{"compound": "pristine (-111) facet of m-ZrO2", "system": "C atom (bonded to 2 C and 2 Co) of intact adsorbed dicobalt hexacarbonyl tert-butylacetylene, 0.75 nm⁻² coverage", "method": "HSE06 ΔSCF on r2SCAN+rVV10 geometries", "remark": "not checked against measurements; at best metastable, as a reacted form is lower; less sure, as electrons probably drifted into a level that the hole pulls down", "core-level C 1s binding-energy shift (relative to C bonded to 2 C and 2 Co in gaseous CCTBA) [eV]": -1.28}
{"compound": "InGaZnO4 with an amorphous structure", "system": "Ga atom (with a share of the trapped electrons; neighbours O at 1.94, 1.95 and 1.97 Å; nearest metal Zn at 2.44 Å; 1.47 Å from the defect) at an O vacancy with one H 3.4 Å away (charge -1; as H on metal; the missing O was bonded to 3 In and 1 Ga; the metals nearest to the vacant site are Ga at 1.5 Å, Zn at 1.9 Å, Ga at 2.2 Å, Zn at 3.2 Å and Ga at 3.3 Å)", "method": "r2SCAN ΔSCF", "remark": "not checked against measurements; a learned potential made the glass; metals trap two of the electrons, and in HSE06 such forms are almost never as stable as charge +1; without the cell's charged background, about 0.2 eV higher per unit of positive charge", "Ga 2p core-level binding energy shift relative to the Ga average in the defect-free film [eV]": -0.23}
{"compound": "hydroxylated α-cristobalite SiO2(101) (single silanols, 4.9 OH/nm²)", "system": "C atom (in C10H16, which has no bond to the surface; bonded to 3 C; one of 4 alike) of reacted Sr(C5Me5)2 (split into C10H15Sr (on O) and C10H16 (with H from the slab, with no bond to the surface)), 0.61 nm⁻² coverage", "method": "HSE06 ΔSCF on r2SCAN+rVV10 geometries", "remark": "its lab check passed, but had no case like this; other products may be lower", "C 1s core ionization energy (relative to the vacuum level of the surface with no adsorbate, calibrated using one experimental peak) [eV]": 289.64}
{"compound": "amorphous In-Zn oxide (In:Zn = 1:2)", "system": "O atom (bonded to 1 In and 2 Zn; 3.70 Å from the defect) at interstitial H (charge -1; as a hydroxyl; nearest metals Zn at 2.5 Å, Zn at 2.5 Å, In at 2.7 Å, In at 2.9 Å and Zn at 3.0 Å)", "method": "LAK on r2SCAN geometries", "remark": "such values missed their lab check; a learned potential made the glass; it may ionize in a larger cell; metals trap two of the electrons, and in HSE06 such forms are almost never as stable as charge +1; includes a lasting rearrangement of the glass", "¹⁷O quadrupole coupling C_Q (eQV_zz/h) [MHz]": 4.99}
{"compound": "S-substituted 3C-SiC (F-43m) at a doping level of 1.5×10²¹ atoms/cm³ (3.12% of C lattice positions)", "system": "neutral dopants in a periodic supercell, undoped r2SCAN lattice parameters, without SOC", "method": "TASK on r2SCAN geometries", "remark": "the same calculation in HSE06 missed its lab check", "calculated shift in band-gap energy when the undoped host is given as many electrons, balanced by a uniform positive background charge [eV]": -0.087, "optical effective mass of the undoped host with the same number of electrons added in a jellium background [m0]": 0.382, "unscreened plasma energy E_p of the undoped host with an equal conduction-electron density on a uniform positive background [eV]": 3.30}
{"compound": "reaction Ir(cod)(Cp)* → Ir(cod)* + (Cp)* on Ir(111) precovered with 7.4 O per nm²", "system": "1.61 nm² cell, cod: 1,5-cyclooctadiene", "method": "r2SCAN+rVV10//rev-vdW-DF2", "remark": "the same calculation in rev-vdW-DF2 missed its lab check on clean surfaces' barriers; DFT didn't follow the whole path", "E_a from the adsorbed reactant [eV]": 1.87}
{"compound": "cubic diamond (C)", "system": "nearest-neighbor N_C–Be_C pair, charge 0, spin 1/2, about Cs symmetry, nucleus: C with 4 C at 1.53 to 1.55 Å, 4.01 Å from the atom with the most spin, mean of 2 alike", "method": "DD-PBE0 on HSE06 geometries", "¹³C Fermi contact term a [MHz]": 6.96, "anisotropic ¹³C HFC A_aniso (A∥ = A_iso + 2A_aniso) [MHz]": 3.40, "Voronoi spin population of the atom [electrons]": 0.022}
{"compound": "amorphous Ga-Zn oxide (Ga:Zn = 1:2)", "system": "O atom (bonded to 4 Zn at 1.94 to 2.03 Å), defect-free, quenched sample 5", "method": "LAK on r2SCAN geometries", "remark": "such values missed their lab check; a learned potential made the glass", "¹⁷O quadrupole coupling C_Q (eQV_zz/h) [MHz]": 1.25}
{"compound": "initially bare Ag(111), after adsorbing 3.5 N per nm²", "system": "0.86 nm² cell", "method": "RPBE//r2SCAN+rVV10", "remark": "a rebuilt layer, which a real surface needn't reach; r2SCAN+rVV10 missed its lab check on level shifts", "Φ [eV]": 4.66, "ΔWF vs. unmodified surface [eV]": 0.40}
{"compound": "Ru(0001) with hcp-site O at one-quarter-monolayer coverage in a (2×2) arrangement", "system": "band of the antisymmetric deformation of CH3 bonded to In (mixed with the antisymmetric deformation of CH3 bonded to Ru; 4 modes per cell) at the reacting site after the step InMe3 → InMe2* + Me*, 1.0 nm² supercell", "method": "r2SCAN+rVV10", "remark": "not checked against measurements; the product may have lower forms", "I_IR per cell (E ⊥ surface) [km/mol]": 1.1}
{"compound": "diamond cubic Si", "space_group": "Fd-3m", "system": "Bi on Si's site next to Te on Si's site, net spin 0 μB at charge +3 and 1 μB at charge +2", "method": "DD-r2SCAN + one-dimensional multiphonon theory with HSE06 coupling", "remark": "one charge is never the lowest (negative U); the pair isn't bound at some charges; such values missed their lab check badly, and real capture can be far faster", "direct NMP hole capture cross section, 300 K, charge state +2 [cm²]": 3.3e-18}
{"compound": "bimolecular gas-phase abstraction step GeH3 + RhCl(CO)2 → GeH3Cl + Rh(CO)2", "method": "r2SCAN-D4//ωB97X-D3(BJ)", "remark": "the same calculation in ωB97M-V missed its lab check on transition metals' reaction enthalpies", "reaction enthalpy ΔH_r (298 K) [kJ/mol]": -4.3}